trigonal Hf₃Zr₂VN₆ in P3m1 was studied in SOGGA11, where its D(E) averaged from about 0.4 eV below to about 0.4 eV above E_F equals 0.434 states/eV per atom.

Within TM, orthorhombic Fe₃In₂B₂ in Cmmm (AFM, alternating (100) planes) is found to have a D(E) averaged from about 0.4 eV below to about 0.4 eV above E_F of 0.541 states/eV per atom and a maximum site-projected spin moment of 2.197 Bohr magnetons.

trigonal Nb₂MoReSe₈ in P3m1 (constrained to the Nb₂MoReS₈ lattice) was studied in rVV10, where its D(E) averaged from about 0.4 eV below to about 0.4 eV above E_F equals 0.572 states/eV per atom, its spin polarisation near the Fermi level equals 5.10 % and its maximum site-projected spin moment equals 0.265 Bohr magnetons.

hexagonal Mn₂Ge in P6₃/mmc (spin-restricted) was studied in WC, where its D(E) averaged from about 0.4 eV below to about 0.4 eV above E_F equals 1.866 states/eV per atom.

trigonal NbPt₄Se₈Te₂ in P3m1 ((0001) in-plane biaxial strain of +2.4%) was studied in r2SCAN+D3(BJ), where its D(E) averaged from about 0.4 eV below to about 0.4 eV above E_F equals 0.348 states/eV per atom, its elastic strain energy equals 11.59 meV atom⁻¹ and its mean biaxial stress (tension positive) equals 3.453 GPa.

Within PBEsol, orthorhombic Ca₄ZnCu₅Sn₂ in Amm2 is found to have a D(E) averaged from about 0.4 eV below to about 0.4 eV above E_F of 0.437 states/eV per atom.

Within PBEsol, monoclinic AgCuSnTe₃ in P2₁/m ([100] axis strained uniaxially by -1.6%) is found to have a D(E) averaged from about 0.4 eV below to about 0.4 eV above E_F of 0.444 states/eV per atom, an elastic strain energy of 1.219 meV atom⁻¹ and an axial stress under uniaxial loading (tensile positive) of -0.860 GPa.

Within PBEsol, LiVTe2 in P-3m1 is found to have a D(E) averaged from about 0.4 eV below to about 0.4 eV above E_F of 0.576 states/eV per atom and a relative energy vs. P63/mmc ordering of 111.9 meV atom⁻¹.

Within LDA, Ge5Se6 in R-3m is found to have a D(E) averaged from about 0.4 eV below to about 0.4 eV above E_F of 0.460 states/eV per atom.

Within PBEsol, rhombohedral ordered Sn₁.₅Si₁.₅C₄ in R3m (under an applied pressure of 3 GPa) is found to have a D(E) averaged from about 0.4 eV below to about 0.4 eV above E_F of 0.057 states/eV per atom.

Within BEEF-vdW, orthorhombic ordered Sr₁.₅Ca₁.₅Zn in Pmmm is found to have a D(E) averaged from about 0.4 eV below to about 0.4 eV above E_F of 1.000 states/eV per atom.

Within mTASK, Be5Fe in F-43m (spins alternating (111) planes) is found to have a D(E) averaged from about 0.4 eV below to about 0.4 eV above E_F of 0.337 states/eV per atom and a maximum site-projected spin moment of 2.501 Bohr magnetons.

Within PBEsol, orthorhombic Fe₂Co₂Pd₄As₃P in Fmm2 (+1.2% [010]/[001] shear strain) is found to have a D(E) averaged from about 0.4 eV below to about 0.4 eV above E_F of 0.845 states/eV per atom, an elastic strain energy of 0.171 meV atom⁻¹ and a stress in shear of 0.357 GPa.

Within HSE06, tetragonal W₄MoGe₃ in I4/mcm (constrained to the Nb₄MoGe₃ lattice) is found to have a D(E) averaged from about 0.4 eV below to about 0.4 eV above E_F of 0.496 states/eV per atom.

orthorhombic Zr₂Zn₃Ga in Fmmm was studied in r2SCAN, where its D(E) averaged from about 0.4 eV below to about 0.4 eV above E_F equals 0.463 states/eV per atom.

Ag2ZnSnS2Te2 in P1 was studied in LDA, where its D(E) averaged from about 0.4 eV below to about 0.4 eV above E_F equals 0.347 states/eV per atom.

Within PBEsol, monoclinic Ga₅Al₃N₅As₃ in Pm is found to have a D(E) averaged from about 0.4 eV below to about 0.4 eV above E_F of 0.202 states/eV per atom.

Within HSE06, orthorhombic URuB₄ in Cmmm is found to have a D(E) averaged from about 0.4 eV below to about 0.4 eV above E_F of 0.338 states/eV per atom.

Within r2SCAN, orthorhombic Ba₂SrAu₃In₉ in Fmm2 is found to have a D(E) averaged from about 0.4 eV below to about 0.4 eV above E_F of 0.394 states/eV per atom.

Within rev-vdW-DF2, orthorhombic ZrCoSi in Pnma ((010) in-plane biaxial strain of +1.2%) is found to have a D(E) averaged from about 0.4 eV below to about 0.4 eV above E_F of 0.720 states/eV per atom.

trigonal Ti₄Al₂CN in P-31m (under an applied pressure of 20 GPa) was studied in r2SCAN, where its D(E) averaged from about 0.4 eV below to about 0.4 eV above E_F equals 0.384 states/eV per atom.

Within HSEsol, LiNbIrAl in P-42m is found to have a D(E) averaged from about 0.4 eV below to about 0.4 eV above E_F of 0.127 states/eV per atom.

trigonal V₂Sn₃S₃Se₇ in P3m1 (constrained to the V₂Pt₃S₃Se₇ lattice) was studied in v2-sregTM, where its D(E) averaged from about 0.4 eV below to about 0.4 eV above E_F equals 0.413 states/eV per atom, its spin polarisation near the Fermi level equals 70.90 % and its maximum site-projected spin moment equals 1.452 Bohr magnetons.

Within SOGGA, hexagonal Na₆CuS₄ in P6₃mc is found to have a D(E) averaged from about 0.4 eV below to about 0.4 eV above E_F of 0.505 states/eV per atom, a spin polarisation near the Fermi level of -23.31 % and a maximum site-projected spin moment of 0.315 Bohr magnetons.